| compound | space group | case | method | remark | result |
|---|---|---|---|---|---|
| monoclinic HfO2 | P21/c | Sc on Hf's site next to a vacancy of O, charge +2, spin 1/2, on the O site with 3 Hf at a mean 2.08 Å, about C1 symmetry, nucleus: O with 1 Sc at 2.17 Å and 2 Hf at 2.19 to 2.31 Å, with the most spin | r²SCAN on HSE06 geometries | - | quadrupole coupling eQVzz/h of ¹⁷O -11.1 MHz; net spin on the atom (in its Voronoi cell) 0.669 electrons |
| alpha-alumina | - | Ru interstitial defect, charge -1, spin 1/2, about C1 symmetry, nucleus: O with 3 Al at 1.86 to 2.01 Å and 1 Ru at 2.01 Å, 2.01 Å from the atom with the most spin | DD-PBE0 on HSE06 geometries | this charge is never the stable one; the sign means little, as η is near 1 | quadrupole coupling eQVzz/h of ¹⁷O -3.65 MHz |